formula  system  theory  remark  E_form from 0.875 rutile-type TiO2 + 0.125 rutile-type GeO2 [meV per formula unit]
rutile TiO2–GeO2 with (001) superlattice ordering  alternating layers 7 and 1 cation planes thick, mechanically free  r²SCAN+rVV10  not checked against measurements  31.2